DFT results

| Compound | Space group | Case | Theory | Result |
|---|---|---|---|---|
| Ca(SCN)2 | C2/c | at 300 K | DFT-r2SCAN | phonon thermal conductivity along the a axis 1.3 W m-1 K-1; phonon thermal conductivity along b 1.7 W m-1 K-1; lattice thermal conductivity along [001] 2.0 W m-1 K-1 |
| HfZr2Ir2CuAl3 | Amm2 | 193Ir Mössbauer parameters | DFT-r2SCAN | iridium quadrupole splitting Δ 6.64 mm/s; electric field gradient Vzz at Ir 43.1 ×10²¹ V/m²; electric field gradient asymmetry η at the iridium nucleus 0.04 |
| G-phase MnAl12 | - | - | DFT-r2SCAN | average on-site plus induced spin moment μs per Mn 1.12 μB |
| intermetallic NiPd4Pt | C2/m | - | DFT-r2SCAN | average Bader volume of Ni 10.7 Å3; average Bader volume of Pd 14.8 Å3; average Bader volume of Pt 16.9 Å3 |
| intermetallic Y2AuGa8 | P4/mmm | 197Au Mössbauer parameters | DFT-r2SCAN | gold quadrupole splitting Δ 0.38 mm/s; electric field gradient Vzz at Au 3.62 ×10²¹ V/m²; electric field gradient asymmetry η at the gold nucleus 0.00 |
| intermetallic Ta2NbIr | P42/mmc | - | DFT-r2SCAN | electric field gradient Vzz at Ir 4.07 ×10²¹ V/m²; electric field gradient asymmetry η at the iridium nucleus 0.73; magnitude of the Ir quadrupole coupling constant 80.3 MHz; max. NQR freq. (Ir) 43.6 MHz |
| intermetallic Sc4Co2RhGa | R-3m | - | r2SCAN + SOC | magnetic anisotropy constant K 0.18 MJ/m³; MAE 0.077 meV per magnetic atom |
| TlIr2F11 (thallium iridium fluoride) | Ibam | 193Ir Mössbauer parameters | DFT-r2SCAN | iridium quadrupole splitting Δ 0.27 mm/s; electric field gradient Vzz at Ir 1.73 ×10²¹ V/m²; electric field gradient asymmetry η at the iridium nucleus 0.43 |